Within DD-PBE0 on HSE06 geometries, the $\mathrm{Zn_{Ga}}$–$\mathrm{Zn_{Ga}}$ center in wurtzite GaN (charge -1, spin 1/2, about Cs symmetry, nucleus: Ga with 4 N at 1.92 to 1.96 Å, 3.69 Å from the atom with the most spin, mean of 2 alike) is found to have a quadrupole coupling eQVzz/h of ⁶⁹Ga of -8.76 MHz and a net spin on the atom (in its Voronoi cell) of -0.002 electrons.
Within HSE, the $\mathrm{Mg_{Ga}}$–$\mathrm{Ge_{Ga}}$ center in monoclinic Ga$_{2}$O$_{3}$ (charge +1, spin 1/2, on the Ga site with 4 O at a mean 1.84 Å and the Ga site with 6 O at a mean 2.00 Å, about C1 symmetry, nucleus: Ga with 4 O at 1.82 to 1.90 Å, 1.9 Å from the atom with the most spin, the higher in isotropic coupling's size of 2 such) is found to have a quadrupole coupling eQVzz/h of ⁶⁹Ga of 29.1 MHz, a field-gradient asymmetry η of 0.71, a net spin on the atom (in its Voronoi cell) of -0.005 electrons, a net s spin on the atom (in its PAW sphere) of -0.003 electrons, a net p spin on the atom (in its PAW sphere) of -0.007 electrons and a net d spin on the atom (in its PAW sphere) of 0.003 electrons.